Computed values

cubic diamond (carbon), substitutional Ni (Ni$_{\mathrm{C}}$), charge -2, spin 1, about C3v symmetry, nucleus: C with 4 C at 1.48 to 1.56 Å, 2.51 Å from the atom with the most spin, mean of 3 alike
functional: HSE06
isotropic ¹³C hyperfine coupling a: 6.83 MHz
axial ¹³C hyperfine coupling b (A∥ = a + 2b): 1.15 MHz
net spin on the atom (in its Voronoi cell): 0.013 electrons
net s spin on the atom (in its PAW sphere): 0.002 electrons
net p spin on the atom (in its PAW sphere): 0.005 electrons